| Crystal | System | Method | Remark | Atoms-in-molecules (AIM) charge on Hf in the ground state [e] | Bader atomic charge q(Hf) in the core-hole final state, hole charge counted [e] |
|---|---|---|---|---|---|
| amorphous HfO2 with 6.7 OH per nm² | surface Hf atom (bonded to 6 O, and to Cl of the adsorbate; 3.0 Å below the adsorbate-free surface's top heavy atom) beside intact adsorbed AlMeCl2, coverage 0.84 per nm² | r2SCAN on r2SCAN+rVV10 geometries | one small patch, and a learned potential made the glass; partly dissociated, with a bond stretched by over 18% | 2.65 | 2.78 |